Computed values

At the HSE06 hybrid DFT level, the fluorine self-interstitial in ZnPdF6 (space group R-3, rhombohedral) shows a (+/0) charge transition level above the VBM of 0.31 eV, a (+/0) charge transition level below the CBM of 3.56 eV, a (0/−) charge transition level above the VBM of 2.98 eV and a (0/−) charge transition level below the CBM of 0.89 eV. At the PBE0 level, Mg on Hf's site next to Si on Hf's site in monoclinic HfO2 (space group P21/c) (remark: the host may rearrange around Mg_Hf–Si_Hf(0)) shows a (0/2−) charge transition level above the VBM of 2.01 eV. According to r2SCAN meta-GGA, Ca on Zr's site next to Ge on Zr's site in monoclinic ZrO2 (space group P21/c) has a (2−/4−) charge transition level above the VBM of 3.46 eV. At the HSE06 hybrid DFT level, Ta on Y's site in Sr2YTaO6 (space group P21/c) shows a (2+/+) charge transition level above the VBM of 4.79 eV, a (2+/+) charge transition level below the CBM of 0.68 eV, a (+/0) charge transition level above the VBM of 5.06 eV and a (+/0) charge transition level below the CBM of 0.41 eV. At the r2SCAN with HSE06 band edges level, interstitial Al in Ca3Al2As4 (space group C2/c) shows a (0/−) charge transition level above the VBM of 1.28 eV and a (0/−) charge transition level below the CBM of 0.45 eV. According to HSE06 hybrid DFT, a missing oxygen atom in AgMoSbO6 (space group P-31c, trigonal) (remark: further charges may be stable; The perfect crystal gains by a distortion that a defect or a carrier set off in another calculation, so it is probably unstable at 0 K, and these numbers are for the undistorted form) has a (2+/0) charge transition level above the VBM of 0.75 eV and a (2+/0) charge transition level below the CBM of 0.59 eV. At the r2SCAN with HSE06 band edges level, yttrium-site magnesium in trigonal yttrium oxysulfide (remark: further charges may be stable) shows a (0/−) charge transition level above the VBM of 0.51 eV and a (0/−) charge transition level below the CBM of 3.63 eV. At the HSE06 hybrid DFT level, nitrogen-site carbon in Sr2PO3N (space group Pnma, orthorhombic) shows a (+/0) charge transition level above the VBM of 1.41 eV, a (+/0) charge transition level below the CBM of 3.84 eV, a (0/−) charge transition level above the VBM of 2.18 eV and a (0/−) charge transition level below the CBM of 3.07 eV.